Computed values

At the DFT (PBEsol) level, tetragonal Hf2SnSb3 (P-4m2, No. 115) shows a bulk modulus of 97 GPa.
At the r2SCAN+D3(BJ)+SOC level, hexagonal Hf4InB2P (P-6m2, No. 187) (keeping the Nb4InB2P lattice) shows a calculated band gap of 0.00 eV.